First-principles data

- (100)-oriented In3Ga2AlP6 surface (space group C2), thickness t = 18.0 Å: PBE electron affinity 3.99 eV
- Bi2Te3 (space group R-3m), sheet, 3 layers: HSE06@PBE electron affinity 4.27 eV [experiment: Bi2Te3 (R-3m): electron affinity = 5.2 eV]
- ordered Mg0.5Zn0.5O, (001) film, ~9 Å thick ({100} of the parent cubic lattice), outermost Zn replaced by Sn: HSE06@PBE electron affinity 2.53 eV
- (100)-oriented BaTeS2 surface (space group P-421m), thickness t = 7.2 Å: HSE06@PBE electron affinity 3.66 eV
- PbFCl-type CaHBr, sheet, 1 monolayer: PBE+D3 electron affinity 2.62 eV
- (110)-oriented zinc blende AlN surface, thickness t = 9.2 Å: r2SCAN electron affinity 2.61 eV [experiment: AlN (wurtzite, P63mc): electron affinity = 1.9 eV (298 K)]
- P-AuBr, sheet, 1 monolayer: PBE+D3(BJ) electron affinity 3.39 eV
- tetragonal BiOI, sheet, 1 monolayer: optB88-vdW electron affinity 4.92 eV
- (11-20)-oriented ordered In0.8Al0.2P0.6Sb0.4 surface (space group R3m), thickness t = 8.6 Å: PBEsol electron affinity 3.99 eV
- (010)-oriented monoclinic Cu2SnS3 surface, thickness t = 5.8 Å: r2SCAN electron affinity 4.86 eV
- BN (space group F-43m), (110) surface, 6.4 Å film: PBE0@PBE electron affinity 3.45 eV [experiment: BN (cubic, F-43m): electron affinity = -0.3 eV]
- delta-GaSe, sheet, 4 layers thick: HSE06@PBE electron affinity 3.63 eV [experiment: GaSe (phase not stated): electron affinity = 3.35 eV]
- WMo2S6 (space group Cm), sheet, 1 monolayer: HSE06@PBE electron affinity 3.61 eV
- InGaAs2 (space group Cm), (010) surface, 10.4 Å film: PBEsol electron affinity 4.16 eV
- (010)-oriented ordered Cd0.5Zn0.5O surface (space group Cm), thickness t = 5.1 Å: LDA electron affinity 4.95 eV
- InAl2N3 (space group Cmc21), (110) surface, 14.7 Å film: PBE0@PBE electron affinity 3.07 eV